crystal  space group  functional  remark  result
tetragonal lutetium neptunium nitride LuNpN$_{2}$  P4/nmm  r2SCAN meta-GGA  the magnetic order is undecided  maximum local moment m$_{max}$ 2.94 μ_B; μ_0M_s 0.00 T; magnitude of the spin polarization at the Fermi level 0.0 %; energy of the lowest non-ferromagnetic order relative to the ferromagnetic state -1 meV per magnetic atom
K2MnO2  Immm  r2SCAN meta-GGA  -  computed smallest direct gap 2.08 eV
KNi2CrF8  C2/m  r²SCAN+U+rVV10  -  crystal density 3.40 g/cm3; energy relative to competing phases 78 meV atom⁻¹
orthorhombic ZnMoTeO$_{6}$  P2$_{1}$2$_{1}$2  r2SCAN meta-GGA  -  magnetic moment 0.0 μB per atom